First-principles data

crystal  system  theory  remark  result
bare amorphous InGaZnO4  reaction Ta(NMe2)5 → Ta(NMe2)4* + NMe2* (dissociative adsorption), 1.16 nm² surface cell  rev-vdW-DF2//r2SCAN+rVV10  not checked against measurements; one patch of a glass that a learned potential made; other bonds change too  product energy referenced to the separated reactants -3.15 eV
methyl-functionalized amorphous SiO2 (model of SiOCH) with 2.8 Si-CH3/nm² and 1.4 OH/nm²  reaction MoF6 → MoF5* + F* (opening one of the surface's Si-O bonds), 1.45 nm² supercell  rev-vdW-DF2//r2SCAN+rVV10  not checked against measurements; one patch of a glass that a learned potential made; the slab may have a lower form  final-state energy with products adsorbed, relative to reactants at infinite separation -0.41 eV
Langmuir–Hinshelwood reaction O* + H2O* → 2 OH* on Rh(111)  -  optB88-vdW//rev-vdW-DF2  not checked against measurements  ΔE_rxn (species adsorbed separately) 0.26 eV
β-Si3N4(0001) slab with 6.0 NH2 and 6.0 NH surface sites per nm²  reaction N-SiH2(NEt2)* + H → N-SiH(NEt2)* + H2 (hydrogen abstraction by a radical; following N-H* + SiH2(NEt2)2 → N-SiH2(NEt2)* + HNEt2; the grafted Si is bonded to one NH of the surface), 1.50 nm² supercell  r2SCAN+rVV10  not checked against measurements  overall reaction energy ΔE (isolated reactants → isolated products) -0.69 eV; energy change on going from infinitely separated reactants to surface-bound products, before any desorb -0.75 eV; desorption energy of the gas-phase product 0.06 eV
dissociation of CH3N* into CH2N* and H* on the Si-terminated TiSi(210) surface (lattice parameters b < c < a)  -  r2SCAN+rVV10//rev-vdW-DF2  not checked against measurements  ΔE_rxn (species adsorbed separately) 0.58 eV
amorphous Al2SiO5  reaction Si-O + NH3 → Si-NH2 + H-O of one molecule with one Si-O bond, at one 1.61 Å bond picked for a low transition state, with the attacked Si bonded to 4 O, and the leaving O to 1 Si and 1 Al at an angle of 122° to the bond  rev-vdW-DF2 on r2SCAN+rVV10 geometries  the same calculation in r2SCAN+rVV10 missed its lab check on reaction energies; a learned potential made the glass; other bonds change too; the search is unsure in glasses with a metal; the attacked bond doesn't fully break  ΔE_r with respect to the isolated gas molecule and the empty glass host (exothermic if < 0) 0.49 eV
reaction AlH(CH3)2* → AlH(CH3)* + CH3* on Al/Ni-terminated NiAl(110) precovered with 8.5 CO per nm²  surface cell area 0.94 nm²  r2SCAN+rVV10//rev-vdW-DF2  this method puts whole depositions too far uphill; the layer rearranges into a higher form than its reference, and a lower one may exist  ΔE_rxn (species adsorbed separately) 0.35 eV
CH3F(a) → CH3(a) + F(a) on the Cu(111) facet  -  rev-vdW-DF2  not checked against measurements  ΔE_rxn (species adsorbed separately) -0.28 eV
CH3CH2OH* + F* → CH3CH2O* + HF* on Mo(110)  -  RPBE//rev-vdW-DF2  not checked against measurements  ΔE_rxn (species adsorbed separately) 0.05 eV
CH2CHC(CCH)CHC(a) → CHCHC(CCH)CHC(a) + H(a) on the Ru(10-15) facet  -  optB88-vdW//rev-vdW-DF2  not checked against measurements  ΔE_rxn (species adsorbed separately) -0.03 eV
clean (-111) facet of m-ZrO2  ligand transfer O* + SOCl2 → O-SOCl* + Cl*, which hands Cl to a top Zr atom (originally bonded to 6 O), 1.33 nm² surface cell  RPBE//r2SCAN+rVV10  not checked against measurements; the ligand ends on another atom  energy of reaction, separated reactants to product -1.22 eV
elementary reaction (CH3)3CN* → CH3C(CH2)(CH3)N* + H* on Si-terminated MoSi2(112) (tetragonal phase) at a preadsorbed Si coverage of 16.9 nm⁻²  surface cell area 1.24 nm²  optB88-vdW//rev-vdW-DF2  not checked against measurements; the surface itself rearranges; the layer rearranges into a lower form than its reference; the layer has a lower arrangement that the search missed  ΔE_rxn (species adsorbed separately) -0.71 eV
amorphous Al2O3 with 7.2 OH per nm²  reaction O-[C2H5]* + MoCl5 → O-MoCl4* + [C2H5]Cl at a full inhibitor layer of iodoethane (bound by EtI + H* → C2H5* + HI; 4.5 per nm²), 1.11 nm² cell  r2SCAN+rVV10  not checked against measurements; one patch of a glass that a learned potential made; the slab has a lower form  final-state energy with products adsorbed, relative to reactants at infinite separation -0.86 eV; overall reaction energy, separated reactants to separated products -1.75 eV
reaction Nb(Cp)* → Nb* + (Cp)* on Si-terminated NbSi2(10-12)  -  rev-vdW-DF2  this method puts whole depositions too far uphill; the surface itself rearranges  ΔE_rxn (species adsorbed separately) 2.12 eV
reaction Hf(N(CH3)2)(NH3)* → Hf(N(CH3)2)* + NH3* on Hf/N-terminated HfN(100)  -  r2SCAN+rVV10//rev-vdW-DF2  this method puts whole depositions too far uphill; the program warned about an electronic state  ΔE_rxn (species adsorbed separately) 0.03 eV
amorphous HfO2 with 6.7 OH/nm²  reaction [C11H19O2]* + HfCp(NMe2)3 → NMe2* + [C11H19O2]Hf(C5H5)(NMe2)2* (HfCp(NMe2)3 = (cyclopentadienyl)tris(dimethylamido)hafnium) at a full inhibitor layer of 2,2,6,6-tetramethyl-3,5-heptanedione (enol) (bound by Hthd + OH* → C11H19O2* + H2O; 1.7 per nm²), less one molecule per cell,, 1.19 nm² supercell  optB88-vdW//r2SCAN+rVV10  not checked against measurements; a product has no bond to the surface, and might desorb; one patch of a glass that a learned potential made  final-state energy with products adsorbed, relative to reactants at infinite separation -0.81 eV
Mo native oxide, modeled as a-MoO3 with 4.1 OH/nm²  reaction O-H* + Hf(NMe2)4 → O-Hf(NMe2)3* + HNMe2 (Hf(NMe2)4 = tetrakis(dimethylamido)hafnium) at a full inhibitor layer of ethanol (bound by EtOH + OH* → C2H5O* + H2O; 3.4 per nm²), 1.46 nm² supercell  HSE06-D3(BJ)//r2SCAN+rVV10  not checked against measurements; a structure isn't fully relaxed; its electronic state is in doubt; may be too low, as electrons probably enter the slab's coarsely sampled conduction band; one patch of a glass that a learned potential made  final-state energy with products adsorbed, relative to reactants at infinite separation -2.46 eV
the reaction W(C2H5)F3* → WF3* + C2H5* on W(110)  -  rev-vdW-DF2  this method puts whole depositions too far uphill  ΔE_rxn (species adsorbed separately) -0.51 eV
reaction Zr(N(CH3)2)4* + H* → Zr(N(CH3)2)3* + HN(CH3)2* on Si-terminated ZrSi2(021) (axes c < a < b)  -  r2SCAN+rVV10//rev-vdW-DF2  this method puts whole depositions too far uphill  ΔE_rxn (species adsorbed separately) -0.06 eV
amorphous SiBCN with 8% H (modelled as Si28B24N54C8H10)  reaction B-C + H2 → B-H + H-C of one molecule with one B-C bond, at one 1.72 Å bond picked for a low transition state, with the attacked B bonded to 1 N and 2 C, and the leaving C to 4 B at angles of 87°, 109° and 119° to the bond  r2SCAN+rVV10  this method missed its lab check on reaction energies; the glass is a bond-switching model; this glass's gap and easiest reactions may be those of defects  ΔE_r with respect to the isolated gas molecule and the empty glass host (exothermic if < 0) -0.96 eV
the reaction SiHOC(CH3)(CHC(CH3)(O))* → SiOC(CH3)(CHC(CH3)(O))* + H* on Ni/Si-terminated NiSi(111)  -  rev-vdW-DF2  not checked against measurements; the surface itself rearranges  ΔE_rxn (species adsorbed separately) -0.33 eV
surface reaction CoCl2(ads) + Si(CH3)3(ads) → CoCl(ads) + SiCl(CH3)3(ads) on Co(0001)  -  rev-vdW-DF2  this method puts whole depositions too far uphill  ΔE_rxn (species adsorbed separately) 0.84 eV
reaction CoCp(CO)* → Co(Cp)* + CO* on Co/Si-terminated CoSi2(110)  -  rev-vdW-DF2  this method puts whole depositions too far uphill  ΔE_rxn (species adsorbed separately) -0.50 eV
scission of SiCl2F2* into SiCl2F* and F* on Si-terminated MnP-type RhSi(011) (cell axes ordered b < a < c)  -  r2SCAN+rVV10//rev-vdW-DF2  not checked against measurements  ΔE_rxn (species adsorbed separately) -1.15 eV